At the r²SCAN level, a V8Ru(110) slab in I4/mmm (12.6 Å thin film) shows a density of states within about 0.2 eV of the Fermi energy of 1.216 states/eV per atom.
According to r²SCAN+SOC, a Sc2ZrPd(110) slab in P4/mmm (7.0 Å thin film) has a density of states within about 0.2 eV of the Fermi energy of 1.193 states/eV per atom.
According to GGA-PBEsol, a Ta3Ru2Al(110) slab in P4/mmm (8.4 Å thin film) has a density of states within about 0.2 eV of the Fermi energy of 0.599 states/eV per atom.
According to HISS, a Ca6Pt5Au(001) slab in Immm (14.7 Å thin film) has a density of states within about 0.2 eV of the Fermi energy of 0.172 states/eV per atom.